[OFR2] Lu-Sc-Ru-Al compound LuSc₅Ru₄Al₂ (I4/mmm, No. 139) (remark: doubtful: it includes the strain energy of another functional's geometry): mixing enthalpy with respect to P4/mmm Sc₃Ru₂Al and P4/mmm Lu₃Ru₂Al = -1.877 meV per atom